Simulation summary

r²SCAN+U run on La8Ni3CoO16 (No. 10), O_i finished: volume that one added O atom takes up = 10.7 Å³, change of the cell's net moment with one O atom added = 0.00 μB, size of the change of volume on adding one O atom = 10.7 Å³